DFT results

Compound	Space group	Case	Functional	Remark	Result	experimental value
MnCoAlSi	F-43m	-	MACE-MPA-0 (machine-learned potential)	-	formation energy -0.4 eV/atom	-
AlCTi2 MAX phase	P63/mmc, hexagonal	(10-10) face, 8.0 Å film	PBE	-	work function φ 3.8 eV	-
BN	F-43m	C substituting for N, 1 in 27	PBE+D3	doubtful	total magnetization of the cell 0.449 μB; largest on-site spin moment 0.048 μB	-
cubic cadmium(II) fluoride	-	(111) face, 9.5 Å film	PBE	-	ionization potential (IP) 8.3 eV	CdF2 (Fm-3m): ionisation energy = 11.7 eV (photoemission threshold, UPS)
trigonal AlGa5P6	P3m1, trigonal	Sn on the Ga site (SnGa) (site 1 of 5), 20% Sn	PW91	doubtful	calculated maximum bandgap in the neighbourhood of the Fermi energy 0.408 eV	-
Hf2Zr2C3N	R3m	neutral C vacancy (next to 3 Hf and 3 Zr), 32-atom cell, from the pure elements	PBE	-	formation enthalpy 1.6 eV	-
orthorhombic Ge2NiPt	Pmn21, orthorhombic	-	PET-MAD-S 1.6 (machine-learned potential)	-	cell volume per atom 15 Å³ per atom	-
rhombohedral BiBr6Sb	R3, rhombohedral	-	PBE+D3(BJ)	-	compression modulus 11 GPa	-
rhombohedral N3Nb2Ta	R32, rhombohedral	neutral Nb vacancy (VNb), under -1% of biaxial strain in the (0001) plane, 24-atom cell	PBEsol	-	total magnetization of the cell 0.995 μB; largest on-site spin moment 0.106 μB	-
tetragonal O6SnSr2Ti	I4/m, tetragonal	-	PET-MAD-S 1.6 (machine-learned potential)	-	cell volume per atom 13 Å³ per atom	-
full-Heusler TaFe2Al	Fm-3m	Mn substituting for Fe, 1 in 16	PBEsol	doubtful	total magnetization of the cell 0.333 μB; largest on-site spin moment 0.177 μB	-
tetragonal Al2GaN3	I4/mmm, tetragonal	C on the N site (CN) (next to 2 Al and 4 Ga), 1 in 15	RPBE	doubtful: it includes the strain energy of another functional's geometry	substitution energy 3.1 eV	-
hexagonal CoCu	P-6m2, hexagonal	(11-20) face, 4.9 Å film	PBEsol	-	mean nearest-neighbour (NN) spacing 2.350 Å; separation of the film's two opposite outermost atomic planes 3.632 Å; minimum atomic pair distance r_min 2.301 Å	-
L10 PtZn	-	(110) face, 12.2 Å film	MACE-MPA-0 (machine-learned potential)	-	specific surface energy 1.5 J/m2	-
monoclinic AsGa3P2	Cm, monoclinic	neutral Ga-on-As antisite defect (GaAs) (site 2 of 2), 36-atom cell, from the pure elements	LDA	doubtful: it includes the strain energy of another functional's geometry	formation enthalpy 2.0 eV	-
Ta2Nb2AsP3	Cm	-	r2SCAN	-	formation energy -1.0 eV/atom	-
hexagonal AlC2Mo3	P63/mmc, hexagonal	-	PBEsol	-	c33 376.4 GPa; c44 121.2 GPa; Voigt-Reuss-Hill Poisson ratio ν_VRH 0.287	-
monoclinic CoF4Li	P21/c, monoclinic	(010) face, 9.6 Å film	PBE	not the ground state	ionization potential (IP) 8.0 eV	-
orthorhombic Ge2Pb2SSeTe2	Pmm2, orthorhombic	-	SevenNet-l3i5 (machine-learned potential)	-	formation energy -0.3 eV/atom	-
rhombohedral FeGaLuO4	R3m, rhombohedral	neutral Fe-on-Lu antisite defect (FeLu), 28-atom cell	PBEsol	-	total magnetization of the cell 21.02 μB; largest on-site spin moment 3.700 μB	-
NbTe4	P4/mcc	-	PBE	-	formation energy -0.3 eV/atom	-
hexagonal CuSe (copper monoselenide)	P63/mmc, hexagonal	(10-10) face, 6.7 Å film	PBEsol	-	density of electronic states g(E) within roughly 0.2 eV on either side of the Fermi level 0.643 states/eV per atom	-
monoclinic calcium acetylide-II	-	(010) face, 8.2 Å film	PBEsol	-	calculated Eg (direct) 1.903 eV	-
orthorhombic AlAs3Ga2	Imm2, orthorhombic	-	PET-OMAD-S (machine-learned potential)	-	cell volume per atom 23 Å³ per atom	-